According to DFT-LDA, fluorite hafnium oxide (remark: doubtful: it includes the strain energy of another functional's geometry) has an energy relative to the Pca21 phase of 34.27 meV/atom.